First-principles data

At the HISS level, the (11-20) face of rhombohedral Ti2InN (titanium indium nitride) [No. 160] (d_slab = 6.1 Å) shows a work function φ of 3.51 eV.
At the HLE16 level, a sheet of trigonal AlPSiS [No. 156] (1 ML) shows a harmonic mean of the directional hole effective masses of 4.476 m₀.
At the PBEsol level, neutral hafnium on the molybdenum site in trigonal HfMoGe (hafnium molybdenum germanide) [No. 157] (27-atom cell, μi = μi(pure element)) shows a defect formation energy of -0.16 eV.
At the r²SCAN level, a bromine atom occupying an oxygen lattice site in gahnite (Al2ZnO4) (1 out of 16) shows a lattice parameter along the a axis of 8.274 Å, an average nearest-neighbor distance at the 4-coordinate dopant site of 2.455 Å and a volume change per atom of 7.299 %.
At the r²SCAN level, a gallium atom occupying a zinc lattice site (site 2 of 4) in rhombohedral intermetallic Mg3AuZn8 [No. 160] (3.12% Ga substitution) shows a lattice parameter along the a axis of 5.104 Å, a length of lattice vector c of 24.99 Å, an average nearest-neighbor distance at the 6-coordinate dopant site of 2.583 Å and a volume change per atom of 0.322 %.
According to HSE06, tetragonal intermetallic Sc4MoAl3 [No. 139] has a bulk modulus B of 93 GPa.
According to vdW-DF2, the (100) surface of Ac4CoCl5 [Immm] (8.0 Å film) (remark: doubtful: it includes the strain energy of another functional's geometry) has a surface energy γ of 0.52 J m⁻².
According to PET-OMat-S (machine-learned potential), the (0001) surface of Na3Bi [P-3c1] (14.4 Å film) has a surface energy γ of 0.22 J m⁻².
At the r²SCAN level, the (010) surface of WMoGe2Si2 [Amm2] (6.9 Å film) shows a surface energy γ of 2.07 J m⁻².
At the HSE06 level, an iron atom occupying a cobalt lattice site in tetragonal MgCo2P2 (magnesium cobalt phosphide) [No. 139] (1 out of 10) shows an electronic density of states near the Fermi level (within about 0.4 eV) of 0.324 states/eV per atom.
At the r²SCAN level, tetragonal intermetallic BaMgAg [No. 129] shows an electronic density of states near the Fermi level (within about 0.4 eV) of 0.719 states/eV per atom.
According to PBEsol+U, trigonal Ta2VO6 (tantalum vanadium oxide) [No. 162] has a magnetization M of 0.33 Bohr magnetons per atom.
According to HISS, monoclinic Cu2ZrS3 (copper zirconium sulfide) [No. 11] has a theoretical minimum vertical band gap of 1.860 eV.
According to HSE06, tetragonal BaMg2PtSi (barium magnesium platinum silicide) [No. 107] has an electronic density of states near the Fermi level (within about 0.4 eV) of 0.321 states/eV per atom.
At the HSE06 level, a hafnium atom occupying a lutetium lattice site in cubic Lu3Au3Sb4 (lutetium gold antimonide) [No. 220] (1 out of 12) shows a theoretical largest Eg near the Fermi energy of 0.849 eV and a theoretical E_gap (HOMO-LUMO) of 0.000 eV.
At the BEEF-vdW level, the neutral carbon interstitial in monoclinic intermetallic Ru6Pt [No. 12] (35 atoms per supercell) shows an electronic density of states near the Fermi level (within about 0.4 eV) of 0.997 states/eV per atom.
At the DD-PBE0 level, a neutral vacancy on the barium sublattice (6-fold site) in orthorhombic Ba2SiS4 [No. 40] (28 atoms per supercell) shows a theoretical largest Eg near the Fermi energy of 2.978 eV, a theoretical E_gap (HOMO-LUMO) of 1.843 eV, a total magnetic moment per cell of 2 Bohr magnetons and a largest on-site spin moment of 0.314 Bohr magnetons.
At the rev-vdW-DF2 level, trigonal As2PS6 [No. 162] shows an average volume per atom of 20.3 Å^3/atom.
At the PBEsol level, a neutral vacancy on the nitrogen sublattice in trigonal Zr2N2Te [No. 164] (30-atom cell, μi = μi(pure element)) shows a defect formation energy of 2.97 eV.
At the r2SCAN+D3(BJ) level, a neutral B interstitial in Hf2WIrO8 [Cmmm] (24-atom cell) (remark: doubtful) shows a total magnetic moment per cell of 1 Bohr magnetons and a largest on-site spin moment of 0.222 Bohr magnetons.
According to PBEsol, a tungsten atom occupying a tantalum lattice site in Cu3Au-type Ir3Ta (1 out of 8) has an electronic density of states near the Fermi level (within about 0.4 eV) of 0.379 states/eV per atom.
At the r²SCAN level, the (001) triclinic intermetallic CrAu8Ag2 surface [No. 2] (d_slab = 7.6 Å) (remark: not the ground state) shows a ⟨dNN⟩ of 2.775 Å, a distance between the top and bottom atomic planes of the slab of 6.496 Å and a shortest interatomic distance of 2.738 Å.
At the mBEEF level, the (111) bcc Na surface (d_slab = 4.8 Å) shows a surface energy γ of 0.26 J m⁻². Experimentally, Na (bcc, Im-3m) has a mean surface energy of 0.273 J/m² (polycrystal, ultrasonic measurement).
At the HSE06 level, a gold atom occupying a titanium lattice site (15-fold site) in hexagonal Ti5Ge3 (titanium germanide) [No. 193] (1 out of 20) shows an electronic density of states near the Fermi level (within about 0.4 eV) of 0.427 states/eV per atom.